Calculated properties

[PET-OMAD-S (machine-learned potential)] Zr2SiGe (space group Pmmm): lowest q = 0 optical phonon frequency ν_opt (minus sign if imaginary) = 95.81 1/cm